Calculated properties

HfO2:Ti (12.5 cat%) in the monoclinic P21/c phase, in-plane lattice fixed to the polar phase's (111) plane at -2% biaxial strain, most stable orientation of this phase, one Hf28Ti4O64 special quasirandom structure | r2SCAN+rVV10 (remark: the monoclinic phase is strongly distorted) | mean in-plane stress (positive if tensile): -4.1 GPa